Simulation summary

PBEsol predicts that SrPbCu4O6 in C2/m (-3% uniaxial strain along [100]) has a cell volume per atom of 13.2 Å³ per atom.
r2SCAN gives HfCrN in P4/nmm, #129 (remark: doubtful) a G_H of 131.5 GPa, a modulus of elasticity (Hill average) of 338.6 GPa, a c44 of 76.06 GPa, a ν_H of 0.287, a longitudinal sound velocity v_l (polycrystalline) of 6.203 km s⁻¹ and a transverse sound velocity v_t of the polycrystalline aggregate of 3.389 km s⁻¹.
HSE06 gives Li5NI2 in Immm, #71 (on the lattice of Li5NBr2) a theoretical smallest direct gap of 3.385 eV.
PBEsol gives brannerite-type ZnV2O6 in C2/m, #12 (+2% uniaxial strain along [001], other dimensions held) a directionally averaged hole effective mass (harmonic mean) of 1.274 m0.